With r2SCAN, we obtain for Se-substituted In₂O₃ (Ia-3, 6.25% of the In sublattice, dopant concentration 1.9×10²¹ cm⁻³) (periodic neutral impurity centers of point group 1, first coordination shell of 6 O, pristine r2SCAN lattice vectors, non-SOC calculation) (remark: not checked against measurements; another form is close in energy, and other methods may prefer it) a theoretical average energy of the next-to-lowest dopant band within the band gap, referenced to the valence-band maximum of 0.59 eV, a theoretical E_min − E_VBM of the second-lowest impurity band in the gap of 0.30 eV, a theoretical top of the second-lowest impurity band in the gap above the valence band edge of 0.65 eV, a fraction of states filled in the second-lowest impurity band in the band gap of 100 %, a Se projection of the second impurity band up from the bottom of the gap of 15 % and a selenium-neighbour weight of the 2nd-lowest impurity band in the gap of 65 %.
With LAK on r2SCAN geometries, we obtain for GaN (space group P63mc) doped with 1.2×10²¹ cm⁻³ Sb (2.78% of the N sublattice) (neutral dopants on a regular lattice, r2SCAN cell of the dopant-free crystal, SOC off) (remark: not checked against measurements) a theoretical average energy of the next-to-lowest dopant band within the band gap, referenced to the valence-band maximum of 1.14 eV, a theoretical E_min − E_VBM of the second-lowest impurity band in the gap of 1.01 eV, a theoretical top of the second-lowest impurity band in the gap above the valence band edge of 1.33 eV, a fraction of states filled in the second-lowest impurity band in the band gap of 100 %, a Sb projection of the second impurity band up from the bottom of the gap of 37 % and an antimony-neighbour weight of the 2nd-lowest impurity band in the gap of 17 %.
With HSE06 on r2SCAN geometries, we obtain for GaN (space group P63mc) doped with 2.7×10²¹ cm⁻³ As (6.25% of the N sublattice) (neutral dopants on a regular lattice, r2SCAN cell of the dopant-free crystal, SOC off) (remark: not checked against measurements; the valence band edge is ill-defined) a theoretical average energy of the next-to-lowest dopant band within the band gap, referenced to the valence-band maximum of 0.78 eV, a theoretical E_min − E_VBM of the second-lowest impurity band in the gap of 0.06 eV, a theoretical top of the second-lowest impurity band in the gap above the valence band edge of 1.31 eV, a fraction of states filled in the second-lowest impurity band in the band gap of 100 %, an As projection of the second impurity band up from the bottom of the gap of 31 % and an arsenic-neighbour weight of the 2nd-lowest impurity band in the gap of 25 %.